Calculated properties

Crystal & Symmetry & System & Functional & Remark & Result \\
\hline
Cu3Al & Pmmn, orthorhombic & freestanding 0.45-nm-thick (001)-oriented thin film, [100] transport at 300 K, Al/Cu termination on both sides with the cut 0.77 Å above the next Cu layer, 4 atomic layers, axes chosen so that a is shorter than b & RPBE on rescaled r2SCAN geometries & not checked against measurements & ballistic conductance per unit width for a Fermi level shift of -0.2 eV 6.49 G₀/nm; ballistic conductance per unit width for a Fermi level shift of -0.1 eV 6.75 G₀/nm; ballistic conductance per unit width for a Fermi level shift of +0.1 eV 7.11 G₀/nm; ballistic conductance per unit width for a Fermi level shift of +0.2 eV 7.12 G₀/nm \\
first transition state in the aqueous cleavage of the Si-O bond of Si(C(CH3)3)(CH3)2-OSiH3 (a cluster model of a silylated oxide or low-k film) by OH⁻ & - & 3 further explicit waters, etchant at 1 mol/L, associative path; at this point: Si-O forms & B3LYP-D4/C-PCM & - & length of the Si–O bond to the leaving group 1.756 Å; unsigned wavenumber of the imaginary mode 129 1/cm; length of the forming Si–O bond 2.351 Å; angle between the incoming and leaving groups at the reaction center 169 deg \\
(Si, Ce) co-doped monoclinic Hf0.5Zr0.5O2 (P21/c) with 3.12% Si and 3.12% Ce on the cation sites & - & fully relaxed, single Hf15Zr15SiCeO64 SQS & r2SCAN+rVV10 & - & β 99.7 deg; average volume per cation 35.01 Å^3 \\
periclase (MgO) & - & substitutional manganese impurity at the magnesium site (MnMg), charge 0, spin 5/2, about Oh symmetry, nucleus: O with 5 Mg at 2.06 to 2.11 Å and 1 Mn at 2.16 Å, 2.16 Å from the atom with the most spin, mean of 6 alike & HSE06 hybrid DFT & - & l = 1 component of the spin population in the atom's PAW sphere 0.035 electrons \\
Si(100)-(2×1)-H phase with all dimers doubly occupied as H–Si–Si–H & - & band of the C-C stretch of CH3 bonded to C (mixed with the rock of CH3 bonded to C; the highest in wavenumber of 3 such; one mode per cell) at the reacting site after the step Si-H* + Hf(NEtMe)4 → Si-Hf(NEtMe)3* + HNEtMe, cell area 1.2 nm² & rev-vdW-DF2 & the product may have lower forms & harmonic vibrational frequency 1043 1/cm \\
CuAl2 & I4/mcm & Mn on Cu's site, θ phase structure, 96-site supercell & r2SCAN meta-GGA & - & second principal value P_2 of the elastic dipole tensor 1.9 eV; maximum principal value of the elastic dipole P_ij 2.3 eV \\
α-As2Se3 & - & substitutional tungsten impurity at the arsenic site (WAs), site 4e (3 × Se, mean bond length 2.43 Å) & r2SCAN+rVV10 & a lower state may be missing; the spin is unsure & number of unpaired electrons in the +3 charge state 0.0; number of unpaired electrons in the +2 charge state 1; number of unpaired electrons in the 0 charge state 1; number of unpaired electrons in the -3 charge state 0.0; μ_W in the PAW sphere at defect charge state q = +2 0.73 μB; μ_W in the PAW sphere at defect charge state q = 0 0.78 μB \\
rutile TiO2 & - & magnesium–fluorine complex (MgTi–FO), charge 0, spin 1/2, about C1 symmetry, nucleus: Ti with 6 O at 1.85 to 2.11 Å, 2.11 Å from the atom with the most spin & PBEsol on HSE06 geometries & this charge is never the stable one & A_iso(⁴⁷Ti) 2.00 MHz; dipolar hyperfine constant T for ⁴⁷Ti (A∥ = a_iso + 2T) -0.17 MHz; nuclear quadrupole coupling constant C_Q of ⁴⁷Ti -8.57 MHz; N↑ − N↓ in the atom's Voronoi cell -0.022 electrons \\
indium gallium oxide (amorphous, 1 In per 2 Ga) & - & O atom (bonded to 3 Ga; 3.57 Å from the defect) at interstitial H (charge +1; as a hydroxyl; nearest metals Ga at 2.3 Å, Ga at 2.4 Å, In at 2.8 Å, Ga at 3.0 Å and Ga at 3.0 Å) & HSE06 on r2SCAN geometries & such values missed their lab check; a learned potential made the glass & ¹⁷O quadrupolar coupling constant C_Q 5.55 MHz \\
indium zinc oxide (amorphous, 1 In per 1 Zn) & - & O atom (bonded to 2 In and 1 Zn at 1.94 to 2.13 Å), pristine, quenched model 7 & LAK on r2SCAN geometries & such values missed their lab check; a learned potential made the glass; the sign means little, as η is near 1 & ¹⁷O quadrupolar coupling constant C_Q 2.84 MHz \\
CHCC adsorbed on the Rh(100) surface & - & - & r2SCAN+rVV10//rev-vdW-DF2 & the same calculation in rev-vdW-DF2 missed its lab check & formation energy referenced to gas-phase CH4 and H2 4.03 eV \\
bilayer of H-WSeTe (Se-W-Te from the bottom) with its upper layer shifted 7/12 of the cell's long diagonal from AbA AcA stacking & - & sites lettered from the bottom, anions in capitals, AbA BaB is at 1/3 & r2SCAN+rVV10 & not checked against measurements & energy measured from that of the AbA BaB registry 32.79 meV per unit cell; vdW gap d_vdW (atomic plane to atomic plane) 3.571 Å; Δφ (electrostatic potential in vacuum, above minus below) 1371.7 mV \\
zincblende AlAs & F-43m, cubic & substitutional selenium impurity at the arsenic site (SeAs), charge +1, atom: As with 4 Al at 2.44 to 2.47 Å, 4.0 Å from the defect & PBEsol ΔSCF on r2SCAN geometries & such values missed their lab check; one k-point can split like atoms by about 0.3 eV & ΔBE(As 3d) vs. defect-free bulk 0.34 eV \\
amorphous In-Zn oxide (In:Zn = 5:1) & - & In atom (bonded to 5 O at 2.04 to 2.23 Å) (the higher in coupling of 2 such), defect-free, quenched sample 5 & r2SCAN with semicore states & such values missed their lab check, which had only other elements; a learned potential made the glass & ¹¹⁵In nuclear quadrupole coupling constant (C_Q) 142 MHz \\
reaction SiH3N(CH3)2* → N(CH3)2* + SiH3* on Ru/Si-terminated CsCl-type RuSi(110) precovered with 6.2 CO per nm² & - & surface cell area 0.97 nm² & harmonic transition-state theory on rev-vdW-DF2 & this method missed its lab check on clean surfaces' barriers; the surface itself rearranges; an adsorbed state may be short-lived; no saddle was found on the path; may be too fast, as any rise to the separated fragments isn't counted & log10(k_f/s⁻¹) at 200 °C 6.9; log10(k_f/s⁻¹) at 300 °C 8.1; log10(k_f/s⁻¹) at 400 °C 9.0 \\
diffusion of Pt along the Cu(111)–β-Si3N4(0001) coincidence boundary & - & near-coincidence 9:1 cell, rotated through 0°, Si3N4 layer under -0.3% and -0.3% in-plane strain & GGA-PBEsol & the same calculation in r2SCAN missed its lab check; an idealized interface & total activation energy for diffusion along [-101] 2.13 eV; total activation energy for diffusion along [1-21] 2.13 eV \\